{"compound": "monoclinic Zn4STeSe2", "space_group": "Pm", "method": "DFT (PBEsol)", "calculated density [g/cm³]": 5.244, "avg. NN distance r_NN [angstrom]": 2.417, "a-axis lattice constant [angstrom]": 6.950, "cell parameter along the b axis [angstrom]": 4.023, "length of lattice vector c [angstrom]": 13.33, "cell angle beta (conventional cell) [°]": 100.1}
{"compound": "SrPtZn", "space_group": "P4/nmm", "method": "DFT (PBEsol)", "remark": "without LO-TO splitting", "ω_max(Γ) [1/cm]": 174}
{"compound": "Hf2PSe2", "space_group": "R-3m", "system": "Mo substituting for Hf, 1 in 14", "method": "vdW-DF3-opt1", "electronic density of states near the Fermi level (within about 0.4 eV) [states/eV per atom]": 0.275}
{"compound": "hexagonal La10In3Sb3", "space_group": "P-62m", "method": "HSE06 hybrid DFT", "electronic density of states near the Fermi level (within about 0.4 eV) [states/eV per atom]": 0.841}
{"compound": "monoclinic Li2GeZrSe4", "space_group": "P2/m", "system": "Sb on the Se site (Sb_{Se}) (next to 1 Ge, 3 Li and 2 Zr), sublattice concentration 1/16", "method": "HSE06 hybrid DFT", "calculated highest occupied to lowest unoccupied eigenvalue gap [eV]": 0.000}
{"compound": "trigonal Ti2TaW2N5", "space_group": "P3m1", "system": "neutral Ta antisite on the W site (Ta_{W}) (site 2 of 2), 40-atom supercell, referenced to the pure elements", "method": "HSE06 hybrid DFT", "remark": "doubtful: it includes the strain energy of another functional's geometry", "E_f [eV]": -2.59}
{"compound": "cubic GdHg", "space_group": "Pm-3m", "system": "(110) face, 10.4 Å slab", "method": "r2SCAN meta-GGA", "surface energy [J m-2]": 0.92}
{"compound": "MgAg2TeSe4", "space_group": "Imma", "system": "Li substituting for Mg, 1 in 4", "method": "HSE06 hybrid DFT", "electronic density of states near the Fermi level (within about 0.4 eV) [states/eV per atom]": 0.260}